With r2SCAN, we obtain for Zn at the Σ5 (310)[001] symmetric tilt grain boundary in fcc Cu (one solute atom per 0.81 nm²) (remark: not checked against measurements) a free-surface segregation energy from a substitutional site in bulk Cu (negative if bound) (solute at its most stable site on either fracture surface) of -0.34 eV.